Simulation summary

[LDA] Zn4Se2TeS (Pmm2) (remark: doubtful: it includes the strain energy of another functional's geometry): E − E(I-42m ordering) = 4.704 meV/atom